Computed values

Compound  Space group  Theory  Cell volume per atom [Å3/atom]
Cs₂KCrBrCl₅  I4mm  BLYP  33
iron platinum nickel silicide Fe₂PtNiSi₄  Amm2  DFT-r2SCAN  12
barium chromium vanadium oxide BaCrV₂O₈  P3̄m1  PET-OMat-S (machine-learned potential)  16
BaLaFeTaO6  Cm  DFT-PBEsol  13